B1 ThSe(100)/tetragonal TiAl(001) junction by r2SCAN+rVV10 => work of separation 2.21 J/m², shortest distance across 2.54 Å, contact potential -2.02 eV
Y2SiO5(−111) (X2 oxyorthosilicate structure)/W(110) interface by r2SCAN+rVV10 with HSE06 band edges => electron barrier 2.22 eV
Si(100)–GdSi interface, with segregated H by r2SCAN with HSE06 band edges (remark: this method failed its lab check; 4f levels left out) => electron barrier 0.29 eV, hole barrier 0.83 eV
orthorhombic PtGe(011)/trigonal Pr2O3(01-11) junction by r2SCAN+rVV10 => shortest distance across 1.84 Å, interface dipole 1.71 eV
orthorhombic FeSe2(010)/rhombohedral ZnCO3(10-14) junction by r2SCAN+rVV10 => work of separation 0.96 J/m², shortest distance across 2.06 Å, interface dipole 0.01 eV
orthorhombic LaYO3(001)/fcc Cu(110) junction by r2SCAN+rVV10 (remark: it rests on a soft mode; an idealized interface; this method failed its lab check) => inverse interface capacitance with relaxed ions 0.5 m²/F, added equivalent oxide thickness with relaxed ions 0.2 Å
YH2 on ZnO(0001) by r²SCAN => interface energy -4.86 J/m²
Pm-3m NbIr3(100) on I-42m Cu2CdSnS4(001) by r2SCAN+rVV10 => shortest distance across 2.39 Å, interface dipole -0.05 eV